Within r²SCAN, CoCu₃Al₆ in P3m1 is found to have a cell parameter a of 4.079 Å, a unit cell dimension c of 9.825 Å, a density of 4.825 g/cm3, an average nearest-neighbor distance ⟨dNN⟩ of 2.419 Å, a shortest bond length from Co to its first coordination sphere of 2.375 Å and a largest Co–ligand distance in the first coordination shell of 2.759 Å.
La₂TbAg in P4/mmm was studied in GGA-PBEsol, where its E_form equals -0.09 eV atom⁻¹.
Within GGA-PBEsol, ordered SnCdS₁.₅Se₀.₅ in Pmm2 is found to have an E_form of -0.32 eV atom⁻¹.
Rb2O in R-3m was studied in HSE06, where its calculated minimum vertical band gap equals 1.724 eV.
Within LDA, NiGe2 in Fm-3m is found to have a mean density of states in a window of roughly ±0.2 eV centred on EF of 0.357 states/eV per atom, a Fermi-surface average of vF of 8.102 10⁵ m/s, a VRH shear modulus G of 36.28 GPa, an E_VRH of 99.82 GPa, a C11 of 178.9 GPa and a C12 of 111.2 GPa.
V₄N in Pm3̄m was studied in WC, where its mean density of states in a window of roughly ±0.2 eV centred on EF equals 1.241 states/eV per atom.
Within MACE-MPA-0 (machine-learned potential), Hf2TaTiCr8 in P-4m2 is found to have an average volume per atom of 14.5 Å³/atom.
BaMn₂Sn₂ in I4/mmm was studied in HSEsol, where its net magnetization equals 0.00 μB/atom.
Within PET-OMat-S (machine-learned potential), In₆AsSb₅ in Pmm2 is found to have a bulk modulus B of 40 GPa.
AlBN₂ in P3m1 was studied in PET-OMat-S+D3(BJ) (machine-learned potential), where its average volume per atom equals 8.2 Å³/atom.
Mn₇S₂Te₅ in R3m was studied in GGA-PBEsol, where its mean density of states in a window of roughly ±0.4 eV centred on EF equals 0.689 states/eV per atom, its spin polarization near the Fermi level equals -40.98 % and its maximum local spin moment equals 4.276 μB.
Within PET-OMat-S (machine-learned potential), SnCdTeSe in P4/mmm is found to have a bulk modulus B of 44 GPa.
C₈H₈I₄ in P2₁/c was studied in r2SCAN+D3(BJ), where its hole effective mass (harmonic mean over directions) equals 1.260 m0.
post-perovskite MgGeO₃ in Cmcm (biaxially strained by -0.5% in the (001) plane) was studied in rigid-ion Morse (force field), where its E(ε) − E(0) equals 0.593 meV atom⁻¹ and its average in-plane stress (tensile positive) equals -2.072 GPa.
Within r²SCAN, La₄MnPdN₄ in Cmmm is found to have an average volume per atom of 18.0 Å³/atom.
Within r2SCAN+D3(BJ), TaWS2Te2 in P3m1 (-3.6% biaxial strain in the (0001) plane, other dimensions held) is found to have a calculated band gap Eg of 0.00 eV.
β-cristobalite SiO₂ in Fd3̄m (+4.5% [111] uniaxial strain, lateral dimensions fixed) was studied in non-SCC DFTB (tight binding), where its E(ε) − E(0) equals 26.85 meV atom⁻¹ and its uniaxial normal stress (compression negative) equals 11.55 GPa.
W2Co2NiRh in C2 (+0.8% biaxial strain in the (001) plane) was studied in SG4, where its mean density of states in a window of roughly ±0.2 eV centred on EF equals 1.063 states/eV per atom.
Within CHGNet 0.3.0 (machine-learned potential), Pt₅Cu₇ in Cm (biaxially strained by -3% in the (001) plane) is found to have an E(ε) − E(0) of 9.892 meV atom⁻¹ and an average in-plane stress (tensile positive) of -3.997 GPa.
Within r²SCAN, SrCrF₄ in I4/mcm (ferromagnetic order) is found to have an E_form of -3.51 eV atom⁻¹.
Within r²SCAN, Zr₂B₃ in Cmcm is found to have a cell parameter a of 3.540 Å, a lattice parameter b of 20.43 Å, a unit cell dimension c of 3.198 Å, a density of 6.171 g/cm3, an average nearest-neighbor distance ⟨dNN⟩ of 2.125 Å and a shortest bond length from B to its first coordination sphere of 1.844 Å.
Within r2SCAN-L, MoAs2 in Cmc21 (+2% biaxial strain in the (001) plane) is found to have a mean density of states in a window of roughly ±0.2 eV centred on EF of 0.217 states/eV per atom, an E(ε) − E(0) of 11.60 meV atom⁻¹ and an average in-plane stress (tensile positive) of 5.232 GPa.
Hf₂ZrGeO₈ in I4̄2m was studied in LDA (remark: doubtful: it includes the strain energy of another functional's geometry), where its E_form equals -3.42 eV atom⁻¹.
Cd₃AsCl₃ in Pm was studied in r²SCAN, where its calculated minimum vertical band gap equals 1.211 eV.